Computed values

Cl2 on a GaN(0001) slab with NH2 on three out of four top Ga atoms and NH3 on the others, intact molecule, surface coverage 0.95 nm^-2 by RPBE-D3//r2SCAN+rVV10 (remark: not checked against measurements; the slab has an unscreened polarization field) => E_slab+ads − E_slab − E_ads,free -0.59 eV
HI* on PF3-precovered Ru(0001), 2.9 PF3 nm⁻², surface cell area 1.02 nm² by RPBE//rev-vdW-DF2 (remark: the same calculation in rev-vdW-DF2 missed its lab check on clean surfaces) => chemisorption or physisorption energy (negative if bound) -0.18 eV
TiI4 on Si-terminated C54 TiSi2(111) with a preadsorbed hydrogen density of 17.6 × 10¹⁴ atoms/cm², surface cell area 1.36 nm² by rev-vdW-DF2 (remark: this method missed its lab check on clean surfaces; the surface itself rearranges; it may split as it lands; the layer has a lower arrangement that the search missed; the search may have missed a lower arrangement of the layer; may include a further rebuilding of the surface) => chemisorption or physisorption energy (negative if bound) -0.61 eV